DFT results

compound  symmetry  system  functional  remark  result
RaCu₂O₄  Fmmm, No. 69  temperature: 300  Boltzmann equation in r2SCAN+U  -  orientation-averaged phonon thermal conductivity at T = 300 K from r²SCAN+U Boltzmann transport calculations 13.26 W m-1 K-1; r2SCAN+U phonon thermal conductivity at 300 K in the direction of poorest heat conduction 3.74 W m-1 K-1; maximum-to-minimum directional phonon thermal conductivity ratio at 300 K from r²SCAN+U 8.2; mean relative phonon linewidth at 300 K (r2SCAN+U) 1.5 %; wave-like tunneling fraction of the lattice thermal conductivity at 300 K from the Boltzmann transport equation with r2SCAN+U 2.69 %
TiV₂Cl₆  P3̄1m, No. 162  temperature: 300, grain: 20  Boltzmann equation in r2SCAN+U+rVV10  without scattering by spins  orientation-averaged phonon thermal conductivity at T = 300 K from r²SCAN+U Boltzmann transport calculations 8.80 W m-1 K-1; smallest principal value of the lattice thermal conductivity tensor at 300 K from the Boltzmann transport equation with r²SCAN+U 1.34 W m-1 K-1; lattice thermal conductivity anisotropy κ_max/κ_min at 300 K (r2SCAN+U, BTE) 9.33; orientationally averaged lattice contribution to the thermal conductivity for a crystallite size of 20 nm at 300 K (vdW-corrected r2SCAN+U) 3.5 W m-1 K-1
Hg2WO4  C2/c  temperature: 300  Boltzmann equation in r2SCAN+U+rVV10  -  orientation-averaged phonon thermal conductivity at T = 300 K from r²SCAN+U Boltzmann transport calculations 2.28 W m-1 K-1; smallest principal value of the lattice thermal conductivity tensor at 300 K from the Boltzmann transport equation with r²SCAN+U 1.00 W m-1 K-1; lattice thermal conductivity anisotropy κ_max/κ_min at 300 K (r2SCAN+U, BTE) 4.06; average phonon linewidth-to-frequency ratio at 300 K from the Boltzmann transport equation with r2SCAN+U 2.71 %; wave-like tunneling fraction of the lattice thermal conductivity at 300 K from the Boltzmann transport equation with r2SCAN+U 7.50 %
γ-Ni₂SiO₄  -  temperature: 300, grain: 20  Boltzmann equation in r2SCAN+U  without scattering by spins  orientation-averaged phonon thermal conductivity at T = 300 K from r²SCAN+U Boltzmann transport calculations 28.06 W m-1 K-1; smallest principal value of the lattice thermal conductivity tensor at 300 K from the Boltzmann transport equation with r²SCAN+U 28.06 W m-1 K-1; lattice thermal conductivity anisotropy κ_max/κ_min at 300 K (r2SCAN+U, BTE) 1.00; κ_l,avg at T = 300 K and grain size d = 20 nm from r²SCAN+U 7.0 W m-1 K-1
MgFe₂F₆  Pnnm, No. 58  temperature: 300  Boltzmann equation in r2SCAN+U  without scattering by spins  orientation-averaged phonon thermal conductivity at T = 300 K from r²SCAN+U Boltzmann transport calculations 3.72 W m-1 K-1; r2SCAN+U phonon thermal conductivity at 300 K in the direction of poorest heat conduction 1.41 W m-1 K-1; maximum-to-minimum directional phonon thermal conductivity ratio at 300 K from r²SCAN+U 5
CaCu₂O₄  I4₁/a, No. 88  temperature: 300, grain: 50  Boltzmann equation in r2SCAN+U  -  orientation-averaged phonon thermal conductivity at T = 300 K from r²SCAN+U Boltzmann transport calculations 16.61 W m-1 K-1; smallest principal value of the lattice thermal conductivity tensor at 300 K from the Boltzmann transport equation with r²SCAN+U 14.96 W m-1 K-1; lattice thermal conductivity anisotropy κ_max/κ_min at 300 K (r2SCAN+U, BTE) 1.33; average phonon linewidth-to-frequency ratio at 300 K from the Boltzmann transport equation with r2SCAN+U 0.96 %; wave-like tunneling fraction of the lattice thermal conductivity at 300 K from the Boltzmann transport equation with r2SCAN+U 1.92 %; κ_l,avg at T = 300 K and grain size d = 50 nm from r²SCAN+U 7.8 W m-1 K-1
Cu₃In₂GaO₆  P6₃/mcm, No. 193  temperature: 300, grain: 50  Boltzmann equation in r2SCAN+U  -  orientation-averaged phonon thermal conductivity at T = 300 K from r²SCAN+U Boltzmann transport calculations 16.87 W m-1 K-1; smallest principal value of the lattice thermal conductivity tensor at 300 K from the Boltzmann transport equation with r²SCAN+U 16.27 W m-1 K-1; lattice thermal conductivity anisotropy κ_max/κ_min at 300 K (r2SCAN+U, BTE) 1.05; average phonon linewidth-to-frequency ratio at 300 K from the Boltzmann transport equation with r2SCAN+U 1.39 %; wave-like tunneling fraction of the lattice thermal conductivity at 300 K from the Boltzmann transport equation with r2SCAN+U 2.38 %; κ_l,avg at T = 300 K and grain size d = 50 nm from r²SCAN+U 6.4 W m-1 K-1
LaTiSbO6  P6322  temperature: 300  Boltzmann equation in r2SCAN+U  -  orientation-averaged phonon thermal conductivity at T = 300 K from r²SCAN+U Boltzmann transport calculations 6.97 W m-1 K-1; smallest principal value of the lattice thermal conductivity tensor at 300 K from the Boltzmann transport equation with r²SCAN+U 6.73 W m-1 K-1; lattice thermal conductivity anisotropy κ_max/κ_min at 300 K (r2SCAN+U, BTE) 1.05; average phonon linewidth-to-frequency ratio at 300 K from the Boltzmann transport equation with r2SCAN+U 1.53 %; wave-like tunneling fraction of the lattice thermal conductivity at 300 K from the Boltzmann transport equation with r2SCAN+U 3.81 %
NiSiO₃  R3̄, No. 148  temperature: 300, grain: 20  Boltzmann equation in r2SCAN+U  without scattering by spins  orientation-averaged phonon thermal conductivity at T = 300 K from r²SCAN+U Boltzmann transport calculations 23.34 W m-1 K-1; smallest principal value of the lattice thermal conductivity tensor at 300 K from the Boltzmann transport equation with r²SCAN+U 21.43 W m-1 K-1; lattice thermal conductivity anisotropy κ_max/κ_min at 300 K (r2SCAN+U, BTE) 1.13; κ_l,avg at T = 300 K and grain size d = 20 nm from r²SCAN+U 7.5 W m-1 K-1
Cu3In2AlO6  P63/mcm  temperature: 300, grain: 50  Boltzmann equation in r2SCAN+U  -  orientation-averaged phonon thermal conductivity at T = 300 K from r²SCAN+U Boltzmann transport calculations 18.26 W m-1 K-1; smallest principal value of the lattice thermal conductivity tensor at 300 K from the Boltzmann transport equation with r²SCAN+U 17.38 W m-1 K-1; lattice thermal conductivity anisotropy κ_max/κ_min at 300 K (r2SCAN+U, BTE) 1.15; average phonon linewidth-to-frequency ratio at 300 K from the Boltzmann transport equation with r2SCAN+U 1.38 %; wave-like tunneling fraction of the lattice thermal conductivity at 300 K from the Boltzmann transport equation with r2SCAN+U 1.98 %; κ_l,avg at T = 300 K and grain size d = 50 nm from r²SCAN+U 6.5 W m-1 K-1
NaNi3O6  C2/m  temperature: 300  Boltzmann equation in r2SCAN+U  without scattering by spins  orientation-averaged phonon thermal conductivity at T = 300 K from r²SCAN+U Boltzmann transport calculations 13.85 W m-1 K-1; r2SCAN+U phonon thermal conductivity at 300 K in the direction of poorest heat conduction 1.68 W m-1 K-1; maximum-to-minimum directional phonon thermal conductivity ratio at 300 K from r²SCAN+U 11.9
Cu₃AuO₂  R3̄m, No. 166  temperature: 300  Boltzmann equation in r2SCAN+U  -  orientation-averaged phonon thermal conductivity at T = 300 K from r²SCAN+U Boltzmann transport calculations 2.68 W m-1 K-1; smallest principal value of the lattice thermal conductivity tensor at 300 K from the Boltzmann transport equation with r²SCAN+U 2.02 W m-1 K-1; lattice thermal conductivity anisotropy κ_max/κ_min at 300 K (r2SCAN+U, BTE) 1.50; average phonon linewidth-to-frequency ratio at 300 K from the Boltzmann transport equation with r2SCAN+U 4.25 %; wave-like tunneling fraction of the lattice thermal conductivity at 300 K from the Boltzmann transport equation with r2SCAN+U 7.37 %
GaTiSbO6  P42nm  temperature: 300  Boltzmann equation in r2SCAN+U  -  orientation-averaged phonon thermal conductivity at T = 300 K from r²SCAN+U Boltzmann transport calculations 14.81 W m-1 K-1; smallest principal value of the lattice thermal conductivity tensor at 300 K from the Boltzmann transport equation with r²SCAN+U 13.98 W m-1 K-1; lattice thermal conductivity anisotropy κ_max/κ_min at 300 K (r2SCAN+U, BTE) 1.18; average phonon linewidth-to-frequency ratio at 300 K from the Boltzmann transport equation with r2SCAN+U 1.57 %; wave-like tunneling fraction of the lattice thermal conductivity at 300 K from the Boltzmann transport equation with r2SCAN+U 3.82 %
SrPb₂Zn₃W₂O₁₂  I4₁/acd, No. 142  temperature: 300  Boltzmann equation in r2SCAN+U  -  orientation-averaged phonon thermal conductivity at T = 300 K from r²SCAN+U Boltzmann transport calculations 1.36 W m-1 K-1; smallest principal value of the lattice thermal conductivity tensor at 300 K from the Boltzmann transport equation with r²SCAN+U 1.33 W m-1 K-1; lattice thermal conductivity anisotropy κ_max/κ_min at 300 K (r2SCAN+U, BTE) 1.07; mean relative phonon linewidth at 300 K (r2SCAN+U) 4.4 %; r2SCAN+U coherence fraction κ_C/(κ_P + κ_C) at 300 K 48 %
AgCu3O2  R-3m  temperature: 300  Boltzmann equation in r2SCAN+U  -  orientation-averaged phonon thermal conductivity at T = 300 K from r²SCAN+U Boltzmann transport calculations 2.47 W m-1 K-1; smallest principal value of the lattice thermal conductivity tensor at 300 K from the Boltzmann transport equation with r²SCAN+U 2.10 W m-1 K-1; lattice thermal conductivity anisotropy κ_max/κ_min at 300 K (r2SCAN+U, BTE) 1.53; average phonon linewidth-to-frequency ratio at 300 K from the Boltzmann transport equation with r2SCAN+U 3.39 %; wave-like tunneling fraction of the lattice thermal conductivity at 300 K from the Boltzmann transport equation with r2SCAN+U 7.00 %
Cu₃GeTa₃O₁₁  R3̄c, No. 167  temperature: 300  Boltzmann equation in r2SCAN+U  -  orientation-averaged phonon thermal conductivity at T = 300 K from r²SCAN+U Boltzmann transport calculations 2.18 W m-1 K-1; smallest principal value of the lattice thermal conductivity tensor at 300 K from the Boltzmann transport equation with r²SCAN+U 2.12 W m-1 K-1; lattice thermal conductivity anisotropy κ_max/κ_min at 300 K (r2SCAN+U, BTE) 1.08; average phonon linewidth-to-frequency ratio at 300 K from the Boltzmann transport equation with r2SCAN+U 3.20 %; wave-like tunneling fraction of the lattice thermal conductivity at 300 K from the Boltzmann transport equation with r2SCAN+U 26.00 %
CuZnAsO4  P31  temperature: 300  Boltzmann equation in r2SCAN+U  -  orientation-averaged phonon thermal conductivity at T = 300 K from r²SCAN+U Boltzmann transport calculations 0.80 W m-1 K-1; smallest principal value of the lattice thermal conductivity tensor at 300 K from the Boltzmann transport equation with r²SCAN+U 0.59 W m-1 K-1; lattice thermal conductivity anisotropy κ_max/κ_min at 300 K (r2SCAN+U, BTE) 1.56; mean relative phonon linewidth at 300 K (r2SCAN+U) 6.6 %; r2SCAN+U coherence fraction κ_C/(κ_P + κ_C) at 300 K 49 %
MoBO3  R-3c  temperature: 300, grain: 20  Boltzmann equation in r2SCAN+U  without scattering by spins  orientation-averaged phonon thermal conductivity at T = 300 K from r²SCAN+U Boltzmann transport calculations 37.59 W m-1 K-1; smallest principal value of the lattice thermal conductivity tensor at 300 K from the Boltzmann transport equation with r²SCAN+U 34.44 W m-1 K-1; lattice thermal conductivity anisotropy κ_max/κ_min at 300 K (r2SCAN+U, BTE) 1.14; κ_l,avg at T = 300 K and grain size d = 20 nm from r²SCAN+U 9.1 W m-1 K-1
ordered Hf₀.₂₅Ti₀.₇₅O₂  P4̄m2, No. 115  temperature: 300  Boltzmann equation in r2SCAN+U  -  orientation-averaged phonon thermal conductivity at T = 300 K from r²SCAN+U Boltzmann transport calculations 4.24 W m-1 K-1; r2SCAN+U phonon thermal conductivity at 300 K in the direction of poorest heat conduction 1.60 W m-1 K-1; maximum-to-minimum directional phonon thermal conductivity ratio at 300 K from r²SCAN+U 3.5; mean relative phonon linewidth at 300 K (r2SCAN+U) 5.5 %; wave-like tunneling fraction of the lattice thermal conductivity at 300 K from the Boltzmann transport equation with r2SCAN+U 19.06 %
Mg₂Ni₃O₆  C2, No. 5  temperature: 300  Boltzmann equation in r2SCAN+U  without scattering by spins  orientation-averaged phonon thermal conductivity at T = 300 K from r²SCAN+U Boltzmann transport calculations 4.22 W m-1 K-1; smallest principal value of the lattice thermal conductivity tensor at 300 K from the Boltzmann transport equation with r²SCAN+U 3.40 W m-1 K-1; lattice thermal conductivity anisotropy κ_max/κ_min at 300 K (r2SCAN+U, BTE) 1.37
NbMoO2F6  C2  temperature: 300  Boltzmann equation in r2SCAN+U+rVV10  without scattering by spins  orientation-averaged phonon thermal conductivity at T = 300 K from r²SCAN+U Boltzmann transport calculations 4.38 W m-1 K-1; smallest eigenvalue of the κ_lat tensor (r2SCAN+U+vdW, T = 300 K) 1.76 W m-1 K-1; lattice thermal conductivity anisotropy κ_max/κ_min at 300 K (r2SCAN+U, BTE) 3.76
MnPdPt₂O₆  Cmmm, No. 65  temperature: 300, grain: 100  Boltzmann equation in r2SCAN+U  without scattering by spins  orientation-averaged phonon thermal conductivity at T = 300 K from r²SCAN+U Boltzmann transport calculations 28.29 W m-1 K-1; smallest principal value of the lattice thermal conductivity tensor at 300 K from the Boltzmann transport equation with r²SCAN+U 19.52 W m-1 K-1; lattice thermal conductivity anisotropy κ_max/κ_min at 300 K (r2SCAN+U, BTE) 1.98; mean phonon thermal conductivity κ_ph at 300 K and 100 nm grain size from the Boltzmann transport equation with r2SCAN+U force constants 12.41 W m-1 K-1
NaCuO₂  C2/m, No. 12  temperature: 300  Boltzmann equation in r2SCAN+U  -  orientation-averaged phonon thermal conductivity at T = 300 K from r²SCAN+U Boltzmann transport calculations 18.52 W m-1 K-1; r2SCAN+U phonon thermal conductivity at 300 K in the direction of poorest heat conduction 5.90 W m-1 K-1; maximum-to-minimum directional phonon thermal conductivity ratio at 300 K from r²SCAN+U 6.8; mean relative phonon linewidth at 300 K (r2SCAN+U) 1.8 %; wave-like tunneling fraction of the lattice thermal conductivity at 300 K from the Boltzmann transport equation with r2SCAN+U 1.15 %
Ag₇Co₇Au₆Rh₆O₂₆  R3̄, No. 148  temperature: 300, grain: 50  Boltzmann equation in r2SCAN+U  -  orientation-averaged phonon thermal conductivity at T = 300 K from r²SCAN+U Boltzmann transport calculations 20.05 W m-1 K-1; smallest principal value of the lattice thermal conductivity tensor at 300 K from the Boltzmann transport equation with r²SCAN+U 16.85 W m-1 K-1; lattice thermal conductivity anisotropy κ_max/κ_min at 300 K (r2SCAN+U, BTE) 1.28; average phonon linewidth-to-frequency ratio at 300 K from the Boltzmann transport equation with r2SCAN+U 0.47 %; κ_l,avg at T = 300 K and grain size d = 50 nm from r²SCAN+U 8.8 W m-1 K-1